According to GGA-PBE, a Zn5S2SeTe2(0 1 0) slab (space group #44) (film thickness 6.2 Å) has an electron affinity of 3.75 eV. At the GGA-PBEsol level, the (010) surface of BeCd4Se2Te3 (space group Cm) (4.3 Å film) shows an electron affinity of 3.45 eV. At the r²SCAN+D3(BJ)-ATM level, the (001) surface of GeSnO4 (space group P21/c) (10.3 Å film) shows an electron affinity of 5.96 eV. At the LDA level, a Pb4SnSe5(11-20) slab (space group #166) (film thickness 8.7 Å) shows an electron affinity of 4.03 eV. According to GGA-PBEsol, a CuGaSTe(11-20) slab (space group #160) (film thickness 7.9 Å) has an electron affinity of 4.14 eV. According to GGA-PBEsol, a (110) film of InP (about 13 Å thick, with Sb for the outermost P) has an electron affinity of 3.99 eV. According to vdW-DF-cx, a nanosheet of SnGeS2Se2 (space group #6) (N = 3 layers) (remark: doubtful) has an electron affinity of 5.54 eV. According to HSE06@PBE, the (111) surface of cubic BaCl2 (space group Fm-3m) (8.4 Å film) has an electron affinity of 1.47 eV.